Computed values

compound & symmetry & experiment & method & remark & formation energy per atom [eV per atom] \\
\hline
Mg$_{3}$RhPt$_{2}$In$_{3}$ & P$\bar{6}$2m & - & DFT (LDA) & doubtful: it includes the strain energy of another functional's geometry & -0.55 \\
Na$_{3}$AuO$_{2}$ & P4$_{2}$/mnm & - & MACE-MPA-0 (machine-learned potential) & - & -1.19 \\
LiZrPtGa & F$\bar{4}$3m & - & BEEF-vdW & doubtful: it includes the strain energy of another functional's geometry & -0.79 \\
Sc$_{3}$CP & Cmcm & - & DFT (r2SCAN) & - & -1.08 \\
BaOsF6 & R-3m & - & DFT (r2SCAN) & - & -2.82 \\
PrLi3Sb2 & P-3m1, trigonal & - & SevenNet-l3i5 (machine-learned potential) & - & -0.85 \\
Pd$_{8}$Zn$_{3}$ & C2/m & - & PET-OMAD-S (machine-learned potential) & - & -0.35 \\
Ba$_{2}$AuO$_{4}$ & I4/mmm & - & optPBE-vdW & doubtful: it includes the strain energy of another functional's geometry & -1.87 \\
ZrO$_{2}$ (zirconia) & C2/m & ZrO2 (phase not stated): formation enthalpy = -1080 kJ/mol (298 K) & DFT (LDA) & doubtful: it includes the strain energy of another functional's geometry & -3.66 \\
Zn$_{3}$CuSn$_{3}$SiP$_{8}$ & C2 & - & DFT (r2SCAN) & - & -0.23 \\
Rb3KZn2SnPb & Pm & - & hybrid DFT (HSE06) & - & -0.16 \\
Y2Ni2Te & P-6m2 & - & r2SCAN+rVV10 & - & -0.86 \\
BaPt2Al2 & P4/nmm & - & DFT (r2SCAN) & - & -0.96 \\
YTi$_{2}$Co$_{2}$ & I4/mmm & - & DFT (LDA) & doubtful: it includes the strain energy of another functional's geometry & -0.34 \\
Sr2PdAl & R3m & - & hybrid DFT (HSE06) & doubtful: it includes the strain energy of another functional's geometry & -0.53 \\
NbV$_{2}$Cr$_{21}$ & C2/m & - & DFT (r2SCAN) & doubtful: the reference from which the result counts may be unsound & 0.23 \\
BaMgZn$_{2}$ & R$\bar{3}$m & - & r2SCAN+SOC & doubtful: it includes the strain energy of another functional's geometry & -0.16 \\
Ba$_{2}$Cu$_{3}$O$_{5}$ & Immm & - & DFT-PBEsol & - & -1.46 \\
6H-perovskite Ba$_{3}$CaRu$_{2}$O$_{9}$ & - & - & DFT-PBEsol & not the ground state & -2.19 \\
V4W5 & I4/mmm & - & DFT (r2SCAN) & - & -0.08 \\
BaPbAl$_{4}$S$_{8}$ & P422 & - & AM05 & - & -1.21 \\
Mo$_{2}$Si$_{3}$C$_{5}$ & Imm2 & - & MACE-MPA-0 (machine-learned potential) & - & 0.20 \\
Sc3Ag3Te2Se4 & C2/m & - & DFT (LDA) & doubtful: it includes the strain energy of another functional's geometry & -0.95 \\
In5Ga3Te2Se6 & Cm & - & PET-OMAD-S+D3(BJ) (machine-learned potential) & - & -0.39 \\